First-principles data

r²SCAN+U gives TiV2O4 (Fd-3m) a one-dimensional rms displacement of Ti atoms at 298 K of 0.062 Å, a one-dimensional rms displacement of V atoms at 298 K of 0.065 Å and a one-dimensional rms displacement of O atoms at 298 K of 0.077 Å.
r²SCAN+rVV10 predicts that K7Fe5S10 (C2/c) has a one-dimensional rms displacement of K atoms at 298 K of 0.154 Å, a one-dimensional rms displacement of Fe atoms at 298 K of 0.113 Å and a one-dimensional rms displacement of S atoms at 298 K of 0.130 Å.